Computed values

compound & space group & case & method & remark & maximum zone-center phonon frequency (no LO-TO splitting) [cm⁻¹] \\
\hline
C2H6N4Se2 & P21/c, monoclinic & pressure: 3 GPa & rVV10 & without LO-TO splitting & 3261 \\
Mg6SnSSe6 & R3m, rhombohedral & - & SevenNet-0 (machine-learned potential) & without LO-TO splitting & 293 \\
In-Sn-Bi compound In9SnBi2 & P4/mmm, tetragonal & - & PET-MAD-S 1.6 (machine-learned potential) & without LO-TO splitting & 101 \\
LiO2I & Cmcm, orthorhombic & - & LDA & doubtful: it relaxed to a cell whose proportions differ from the given one's by over 8%; without LO-TO splitting & 546 \\
LaCsSe2 & R-3m & - & PET-OMat-S (machine-learned potential) & without LO-TO splitting & 156 \\
LiTaSe3 (lithium tantalum selenide) & Pnma, orthorhombic & - & MACE-MPA-0+D3(BJ) (machine-learned potential) & doubtful: it relaxed to a cell whose proportions differ from the given one's by over 8%; without LO-TO splitting & 449 \\
NbAg2 & P6/mmm & - & BLYP & without LO-TO splitting & 179 \\
Mg2Ni2Si3 (magnesium nickel silicide) & C2/m, monoclinic & - & MACE-MPA-0 (machine-learned potential) & without LO-TO splitting & 334 \\
ZrCrSi4C6 & Pmm2, orthorhombic & - & MACE-MPA-0 (machine-learned potential) & without LO-TO splitting & 793 \\
Nb-Mo compound Nb11Mo & Immm, orthorhombic & - & PBEsol & without LO-TO splitting & 228 \\
C8H7Cl4N2O2 & P21/m & at 1.5 GPa & r2SCAN+D3(BJ) & without LO-TO splitting & 3538 \\
Ni-Cu-Sn compound Ni4CuSn & C2/m, monoclinic & - & SevenNet-0 (machine-learned potential) & without LO-TO splitting & 233 \\
GdYP2 (gadolinium yttrium phosphide) & R-3m, rhombohedral & - & PET-OMat-S (machine-learned potential) & without LO-TO splitting & 292 \\
KAu2P (potassium gold phosphide) & I-42d, tetragonal & - & PBEsol & without LO-TO splitting & 470 \\
PbH3BrClF & Pnma, orthorhombic & pressure: 1 GPa & rVV10 & without LO-TO splitting & 1840 \\
SrV10O15 (strontium vanadium oxide) & Cmce, orthorhombic & +1% strain applied along the [010] axis & MACE-MPA-0 (machine-learned potential) & doubtful: it relaxed to a cell whose proportions differ from the given one's by over 8%; without LO-TO splitting & 534 \\